Calculated properties

formula  method  shortest bond from adsorbate C to surface W [Å]  longest C-C bond length within the adsorbate [Å]
CHCHCCHCHC* on W(110)  rev-vdW-DF2  2.03  1.50